Computed values

* monoclinic HfO2 in P21/c, Te on O's site, charge +1, spin 1/2, on the O site with 3 Hf at a mean 2.08 Å, about C1 symmetry, nucleus: Hf with 6 O at 2.02 to 2.26 Å and 1 Te at 2.93 Å, 2.93 Å from the atom with the most spin: HSE06 (remark: this charge is never the stable one; the isotropic part lacks core polarization) isotropic hyperfine coupling constant of ¹⁷⁷Hf 12.7 MHz, dipolar ¹⁷⁷Hf hyperfine coupling constant T (A∥ = a_iso + 2T) 1.77 MHz